bare TiSi2 (C54) (001), inhibitor layer of acetylacetone (enol) (bound by Hacac → C5H7O2* + H*), 1.57 nm² surface unit cell, packing density 0.6 molecules/nm² by r2SCAN+rVV10 (remark: the slab has a lower form) -> vacuum level relative to the Fermi level, E_vac − EF 3.32 eV
the Σ53 (720)[001] symmetric tilt grain boundary in fcc Cu by RPBE (remark: not checked against measurements) -> work of separation 1.93 J/m^2
α-In2Se3-like monolayer Ga2S3, biaxial strain of +4%, optimized from a polar starting geometry, lower metal four-coordinate and upper metal six-coordinate by r2SCAN+rVV10 (remark: not checked against measurements) -> Ev relative to the top-surface vacuum level (maximum at k = 0.40 × ΓM from Γ) -7.361 eV, conduction band edge at Γ with respect to the vacuum level above the slab -5.514 eV
H-covered Si(110), neutral Ge atom on Si's site, 1.25 nm² cell by RPBE//r2SCAN+rVV10 (remark: r2SCAN+rVV10 missed its lab check) -> E(top layer) − E(layer 6) 0.10 eV, total-energy difference E_2nd layer − E_6th layer 0.00 eV, E(layer 3) − E(layer 6) 0.00 eV, fourth-layer segregation energy, referenced to the sixth layer, negative if favourable 0.00 eV